Simulation summary

[PBEsol on HSE06 geometries] zinc blende Si0.5Ge0.5 (F-43m), silicon self-interstitial, an ordered alloy, charge -1, spin 1/2, about C1 symmetry, nucleus: Ge with 2 Ge at 2.39 to 2.59 Å and 2 Si at 2.53 to 2.55 Å, part of the defect and with the most spin (remark: the state is in doubt; probably depends on the cell's size; the isotropic part lacks core polarization): isotropic hyperfine coupling A_iso of the ⁷³Ge nucleus = -0.40 MHz, b(⁷³Ge) (hyperfine tensor with A∥ = a + 2b) = -5.74 MHz
[PBEsol on HSE06 geometries] diamond-cubic Ge, interstitial oxygen neighboring the vacancy, at the measured lattice, charge -1, spin 1/2, about Cs symmetry, nucleus: Ge with 4 Ge at 2.47 to 2.55 Å, 2.55 Å from the atom with the most spin (remark: probably depends on the cell's size; sensitive to the k-mesh; the isotropic part lacks core polarization): isotropic hyperfine coupling A_iso of the ⁷³Ge nucleus = -21.5 MHz, b(⁷³Ge) (hyperfine tensor with A∥ = a + 2b) = -1.20 MHz